Calculated properties

According to DFT (PBEsol), Mg3CdHg2Se2Te4 (space group P1) (remark: doubtful: it relaxed to a cell whose proportions differ from the given one's by over 8%) has a longitudinal wave speed cL in a polycrystal of 3.275 km/s, a polycrystalline transverse sound velocity of 1.553 km/s and a ΘD (elastic) of 164.8 K.
At the DFT (PBEsol) level, ordered In0.2Al0.8Sb (space group Imm2) shows a longitudinal wave speed cL in a polycrystal of 4.376 km/s, a polycrystalline transverse sound velocity of 2.437 km/s and a ΘD (elastic) of 259.6 K.
According to DFT (PBEsol), KNaN2Cl (space group C2/m) has a longitudinal wave speed cL in a polycrystal of 4.267 km/s, a polycrystalline transverse sound velocity of 2.369 km/s and a ΘD (elastic) of 290.6 K.
At the PET-OMAD-S (machine-learned potential) level, MgO (magnesium oxide) (space group Pm-3n) shows a longitudinal wave speed cL in a polycrystal of 7.763 km/s, a polycrystalline transverse sound velocity of 3.688 km/s and a ΘD (elastic) of 505.5 K. Measurements on MgO (Fm-3m) find a transverse speed of sound of 6.05 km/s (298 K) and a Debye temperature of 946 K (calorimetric, low-temperature limit). Measurements on MgO (rock salt, Fm-3m) find a longitudinal speed of sound of 9.699 km/s (298 K, Hill average of single-crystal elastic constants, ultrasonic pulse).
According to DFT (PBEsol), antiperovskite Ca3NBi (space group Pm-3m) has a longitudinal wave speed cL in a polycrystal of 5.038 km/s, a polycrystalline transverse sound velocity of 3.190 km/s and a ΘD (elastic) of 368.4 K.
At the DFT (PBEsol) level, Li2YScSe3S (space group Pm) shows a longitudinal wave speed cL in a polycrystal of 4.611 km/s, a polycrystalline transverse sound velocity of 2.706 km/s and a ΘD (elastic) of 326.8 K.
According to DFT (PBEsol), La4Zn4AsP3 (space group Imm2) has a longitudinal wave speed cL in a polycrystal of 4.961 km/s, a polycrystalline transverse sound velocity of 2.913 km/s and a ΘD (elastic) of 351.1 K.
At the DFT (PBEsol) level, ordered Mg0.25Cd0.25Zn0.5Se0.75S0.25 (space group Cm) shows a longitudinal wave speed cL in a polycrystal of 4.320 km/s, a polycrystalline transverse sound velocity of 2.129 km/s and a ΘD (elastic) of 247.5 K.
According to DFT (PBEsol), Mg4La5Y3 (space group I4/mmm) has a longitudinal wave speed cL in a polycrystal of 3.689 km/s, a polycrystalline transverse sound velocity of 2.179 km/s and a ΘD (elastic) of 231.4 K.
According to DFT (PBEsol), CsRbLi2Zn2S4 (space group C2) has a longitudinal wave speed cL in a polycrystal of 3.923 km/s, a polycrystalline transverse sound velocity of 2.021 km/s and a ΘD (elastic) of 239.4 K.
At the DFT (PBEsol) level, Ga4Ag4ScZr3 (space group C2/m) shows a longitudinal wave speed cL in a polycrystal of 4.823 km/s, a polycrystalline transverse sound velocity of 2.626 km/s and a ΘD (elastic) of 334.1 K.
According to PET-OMAD-S (machine-learned potential), PdSr3Ba (space group Pm-3m) has a longitudinal wave speed cL in a polycrystal of 3.057 km/s, a polycrystalline transverse sound velocity of 1.773 km/s and a ΘD (elastic) of 166.2 K.
According to PET-OMat-S (machine-learned potential), Fe4MnEr (space group F-43m) has a longitudinal wave speed cL in a polycrystal of 4.247 km/s, a polycrystalline transverse sound velocity of 2.523 km/s and a ΘD (elastic) of 346.4 K.
At the DFT (PBEsol) level, ZrTi7N4 (space group Imm2) shows a longitudinal wave speed cL in a polycrystal of 8.358 km/s, a polycrystalline transverse sound velocity of 4.747 km/s and a ΘD (elastic) of 676.9 K.
According to DFT (PBEsol), ordered Hf1.75Zr0.25O (space group Cm) has a longitudinal wave speed cL in a polycrystal of 5.081 km/s, a polycrystalline transverse sound velocity of 2.976 km/s and a ΘD (elastic) of 398.2 K.
At the DFT (PBEsol) level, Mg2ZnCd3O6 (space group P1) shows a longitudinal wave speed cL in a polycrystal of 5.248 km/s, a polycrystalline transverse sound velocity of 2.249 km/s and a ΘD (elastic) of 315.5 K.
According to DFT (PBEsol), WZrSi (space group Ima2) has a longitudinal wave speed cL in a polycrystal of 5.756 km/s, a polycrystalline transverse sound velocity of 3.210 km/s and a ΘD (elastic) of 419.5 K.
According to PET-OMAD-S (machine-learned potential), A15 PtTa3 has a longitudinal wave speed cL in a polycrystal of 4.431 km/s, a polycrystalline transverse sound velocity of 2.329 km/s and a ΘD (elastic) of 302.4 K.
At the SevenNet-l3i5 (machine-learned potential) level, Ti2CoSi (space group F-43m) shows a longitudinal wave speed cL in a polycrystal of 5.507 km/s, a polycrystalline transverse sound velocity of 1.951 km/s and a ΘD (elastic) of 276.0 K.
At the DFT-LDA level, Bi2Ca3Ba3SbH3 (space group R32) shows a longitudinal wave speed cL in a polycrystal of 3.379 km/s, a polycrystalline transverse sound velocity of 1.811 km/s and a ΘD (elastic) of 200.5 K.
According to PET-OMAD-S+D3(BJ) (machine-learned potential), LiNaSe (space group F-43m) has a longitudinal wave speed cL in a polycrystal of 4.298 km/s, a polycrystalline transverse sound velocity of 2.160 km/s and a ΘD (elastic) of 261.9 K.
According to HSE06 hybrid DFT, GaMn2Re (space group Fm-3m) has a longitudinal wave speed cL in a polycrystal of 6.253 km/s, a polycrystalline transverse sound velocity of 3.482 km/s and a ΘD (elastic) of 503.0 K.
According to r2SCAN meta-GGA, ordered Si0.25Ge0.75C (space group P-43m) has a longitudinal wave speed cL in a polycrystal of 8.946 km/s, a polycrystalline transverse sound velocity of 5.652 km/s and a ΘD (elastic) of 820.0 K.
At the DFT (PBEsol) level, CuFe3Pr2B4 (space group C222) shows a longitudinal wave speed cL in a polycrystal of 5.436 km/s, a polycrystalline transverse sound velocity of 3.257 km/s and a ΘD (elastic) of 466.2 K.
According to DFT (PBEsol), Tb2B (space group R-3m) has a longitudinal wave speed cL in a polycrystal of 2.510 km/s, a polycrystalline transverse sound velocity of 1.250 km/s and a ΘD (elastic) of 146.2 K.
According to DFT (PBEsol), AuZrCaLi (space group F-43m) has a longitudinal wave speed cL in a polycrystal of 4.052 km/s, a polycrystalline transverse sound velocity of 2.153 km/s and a ΘD (elastic) of 260.8 K.
According to EAM (force field), Mo3Ta5 (space group Im-3m) has a longitudinal wave speed cL in a polycrystal of 4.677 km/s, a polycrystalline transverse sound velocity of 2.360 km/s and a ΘD (elastic) of 306.3 K.
According to PET-OMat-S (machine-learned potential), Cu7Ir (space group Fm-3m) has a longitudinal wave speed cL in a polycrystal of 4.729 km/s, a polycrystalline transverse sound velocity of 2.276 km/s and a ΘD (elastic) of 330.2 K.
According to PET-MAD-S 1.6 (machine-learned potential), half-Heusler CdNaAs has a longitudinal wave speed cL in a polycrystal of 3.976 km/s, a polycrystalline transverse sound velocity of 2.290 km/s and a ΘD (elastic) of 265.6 K.
At the DFT (PBEsol) level, PtCo (space group Pmma) (remark: not the ground state) shows a longitudinal wave speed cL in a polycrystal of 4.684 km/s, a polycrystalline transverse sound velocity of 2.252 km/s and a ΘD (elastic) of 321.1 K.
According to Hartree-Fock, NiScLiSi (space group F-43m) has a longitudinal wave speed cL in a polycrystal of 6.755 km/s, a polycrystalline transverse sound velocity of 4.046 km/s and a ΘD (elastic) of 550.1 K.
At the DFT (PBEsol) level, ordered Si1.5Sn0.25Ge0.25C (space group Cm) shows a longitudinal wave speed cL in a polycrystal of 6.766 km/s, a polycrystalline transverse sound velocity of 3.633 km/s and a ΘD (elastic) of 494.5 K.